Simulation summary

Task: estimate the PBEsol result for V3Mo in No. 123.
Answer: bulk modulus 218 GPa

Q: What does PBEsol give for Cr2Fe in Cmcm?
A: The bulk modulus is 249 GPa.

Task: estimate the N12 result for ordered RbAgSe0.5Te0.5 in No. 187.
Answer: bulk modulus 25 GPa

Q: What does PBEsol give for Cu2CdSnS2Te2 in Fmm2?
A: The bulk modulus is 60 GPa.

Q: What does HSE06 give for Ba2AgSi in No. 160?
A: The bulk modulus is 16 GPa.

Q: What does HSE06 give for Zr2AgCu in No. 99?
A: The bulk modulus is 114 GPa.

Task: estimate the PBEsol result for LiGa3As2Te2 in No. 115.
Answer: bulk modulus 44 GPa

Task: estimate the r²SCAN result for Ba2MnH7 in No. 8.
Answer: bulk modulus 41 GPa

Task: estimate the optB88-vdW result for Al4TeSeS2Br4 in No. 1.
Answer: bulk modulus 16 GPa

Task: estimate the PET-OMat-S (machine-learned potential) result for Zr2TaRh9 in No. 164.
Answer: bulk modulus 228 GPa

Task: estimate the rVV10 result for ordered Al0.25Ga0.75SF in No. 156.
Answer: bulk modulus 38 GPa

Q: What does PET-OMat-S (machine-learned potential) give for TiNb2Si2 in P4/mbm?
A: The bulk modulus is 174 GPa.

Task: estimate the rVV10 result for P2SSe2 in No. 166.
Answer: bulk modulus 44 GPa

Q: What does PBEsol give for InMnGaF6 in No. 149?
A: The bulk modulus is 37 GPa.

Task: estimate the PET-MAD-S 1.6 (machine-learned potential) result for Ti3Ru2Cu in P4/mmm.
Answer: bulk modulus 139 GPa

Q: What does MACE-MPA-0 (machine-learned potential) give for Ta2SiP3 in P-4m2?
A: The bulk modulus is 160 GPa.